Computed values

| compound | symmetry | functional | DOS within ~0.2 eV of EF [states/eV per atom] | spin polarisation of the electronic states near the Fermi level [%] | largest local magnetic moment (spin contribution) [μ_B] |
|---|---|---|---|---|---|
| Ga₂Al₃CoNb₃ | P6̄2m | DFT-r2SCAN | 0.510 | -16.26 | 0.956 |